Computed values

Li3AuI4 in Amm2 by rev-vdW-DF2 -> hole eff. mass (directional harmonic avg.) 0.683 m0
CdMnSn in P4/nmm by r²SCAN+rVV10 (remark: not the ground state) -> heat of formation 0.0 eV atom⁻¹
θ-Al2O3 in C2/m, +2.4% uniaxial strain along [100] by DFT-PBEsol -> CBM effective mass 0.37 m0
Hf4C2AsSe in P-6m2 by DFT-PBEsol -> heat of formation -1.2 eV atom⁻¹
HfPdFeGa in I-4m2, [001]–[110] shear strain: +2.4% by DFT-HSE06 -> density of states N(E) averaged over approximately E_F ± 0.4 eV 0.247 states/eV per atom, max. atomic spin moment m_s 2.766 μB
ZrTaMo4 in Cmmm, [010]–[001] shear strain: +3.6% by DFT-PBEsol -> density of states N(E) averaged over approximately E_F ± 0.2 eV 0.546 states/eV per atom, strain energy per atom 5.440 meV per atom, shearing stress 3.043 GPa
Zn2TiSe4 in I-42m by MS1 -> hole eff. mass (directional harmonic avg.) 0.712 m0
Y2Pd5Si2 in P4/mmm by DFT-HSE06 -> stiffness matrix element C33 209.7 GPa, stiffness matrix element C44 77.77 GPa, Poisson's ratio (Voigt–Reuss–Hill average) 0.309, aggregate compressional wave velocity V_P 5.105 km/s, polycrystalline transverse sound velocity 2.685 km/s, Debye temperature (elastic) 347.4 K